crystal	space group	functional	result
Mn7Ni4ZnF24	#149	r²SCAN+U	highest magnetic moment on any atom 4.26 μB; saturation magnetic polarisation Js 0.73 T; E(lowest non-FM order) − E(FM) -30 meV per magnetic atom
BiYLa	#139	DFT-r2SCAN	highest magnetic moment on any atom 0.55 μB; saturation magnetic polarisation Js 0.21 T; absolute DOS spin polarization at EF 14 %; E(lowest non-FM order) − E(FM) 19 meV per magnetic atom
MnCoSr2O6	#139	DFT-r2SCAN	highest magnetic moment on any atom 2.93 μB; saturation magnetic polarisation Js 0.80 T; absolute DOS spin polarization at EF 41 %; E(lowest non-FM order) − E(FM) 8 meV per magnetic atom
Fe2CaSrO6	#155	DFT-r2SCAN	highest magnetic moment on any atom 3.16 μB; saturation magnetic polarisation Js 0.83 T; absolute DOS spin polarization at EF 3 %; E(lowest non-FM order) − E(FM) 11 meV per magnetic atom